We ran RPBE on the MnP-type NiSi (101) twin boundary with S in place of Ni (0.99 solute atoms per nm²) (remark: not checked against measurements; a lower structure may exist) and found that its E_seg at the most stable site vs. the same site type in bulk NiSi (negative if bound) is -1.47 eV.